Calculated properties

formula  space group  case  method  remark  result
(130) Bi3AlO6 surface  Cmc2_1, No. 36  O termination above Bi  r2SCAN  -  surface energy 0.4 J/m²
(001) strontium pyrovanadate surface  P-1, No. 2  O termination above O and SrO, from the bulk band edges  HSE06  -  ionization potential 7.4 eV
AgCuGa2Te2Se2  C2, No. 5  Te_Se, Δμ at the growth limit of lowest defect ΔH_f  r²SCAN+rVV10 with HSE06 band edges  -  formation energy with Fermi level at valence band top (charge 0) -0.07 eV
gallium vanadate  Cmcm, No. 63  H_i  r²SCAN with HSE06 band edges  -  zero phonon line (hole capture at charge 0) 3.30 eV; relaxation energy (hole capture at charge 0) 0.91 eV; mean phonon energy (hole capture at charge 0) 87 meV; lower bound on the Huang Rhys factor (hole capture at charge 0) 10.4; classical barrier to nonradiative capture (hole capture at charge 0) 1.59 eV; emission peak if radiative (hole capture at charge 0) 2.40 eV
tolovkite (IrSbS)  -  (100)-oriented surface, SbS termination above Ir  r2SCAN  -  outer atoms move out from slab middle (S) -0.12 Å; outer atoms move out from slab middle (Sb) 0.06 Å
wurtzite GaN  P63mc  Ca on Ga's site next to a vacancy of Ga  r2SCAN  the host may rearrange around Ca_Ga–v_Ga(-1); Ca_Ga–v_Ga can rearrange into a lower defect  binding energy (positive if they attract) (Ca_Ga(-1) + v_Ga(0) → Ca_Ga–v_Ga(-1)) 0.42 eV
La3Ag4Si2  C2/m  (31-3) surface, ending in La3Ag4Si2 over La3Ag4Si2  r2SCAN  -  outer atoms move out from slab middle (Si) -0.10 Å
La2Ti2SiO9  C2/m  (100) surface, ending in O over La, from the bulk band edges  r2SCAN  -  ionization potential 6.5 eV
(10-14) Zr2NiAs2 surface  P6_3/mmc, No. 194  As termination above Zr  r2SCAN  -  surface energy 1.4 J/m²
(2-1-11) Ti6N surface  P-31m, No. 162  3 Ti termination above N  r2SCAN  -  surface energy 2.1 J/m²
(010) Sr2Mn2O5 surface  Pbam, No. 55  O termination above Sr, from the bulk band edges  HSE06  -  electron affinity 2.8 eV
YCuSe2  C2/m, No. 12  As_Se, Wyckoff site 4i, x = 0.38, y = 0, z = 0.71  r²SCAN with HSE06 band edges  -  unpaired electrons (charge 0) 1; unpaired electrons (charge -1) 0.00
(010) Ba4Ir3O10 surface  P2_1/c, No. 14  O termination above IrO2  r2SCAN  -  outer atoms move out from slab middle (O) -0.02 Å
MnAl0.25Ir0.75  P4/mmm, No. 123  random mixed crystal  r2SCAN  -  volume 14 Å³ per atom
bixbyite In2O3  Ia-3  C on O's site next to Zn on In's site  HSE06  -  net spin moment (charge +3) 0 μB
(20-1) rhenium oxytetrafluoride surface  C2/c, No. 15  F termination above OF  r²SCAN+rVV10  -  outer atoms move out from slab middle (F) 0.04 Å